Calculated properties

Q: What does r2SCAN on HSE06 geometries give for the vacancy–Mn complex (Vac_N–Mn_Ga) in wurtzite GaN (charge +1, spin 2, about Cs symmetry, nucleus: Ga with 4 N at 1.93 to 1.95 Å, 3.23 Å from the atom with the most spin, mean of 2 alike) (remark: the isotropic part lacks core polarization; in a test radical the isotropic part was over 25% off the all-electron value)?
A: The Fermi contact term for ⁶⁹Ga is 18.5 MHz and the ⁶⁹Ga anisotropic hyperfine parameter b (A∥ = a + 2b) is 1.38 MHz.

Q: What does DD-PBE0 on HSE06 geometries give for the Zn–Ge complex (Zn_Ga–Ge_Ga) in β-Ga2O3 [C2/m] (charge +1, spin 1/2, on the Ga site with 4 O at a mean 1.84 Å and the Ga site with 4 O at a mean 1.84 Å, about C1 symmetry, nucleus: Ga with 4 O at 1.83 to 1.87 Å, 3.27 Å from the atom with the most spin) (remark: the isotropic part lacks core polarization)?
A: The Fermi contact term for ⁶⁹Ga is -27.0 MHz and the ⁶⁹Ga anisotropic hyperfine parameter b (A∥ = a + 2b) is 0.48 MHz.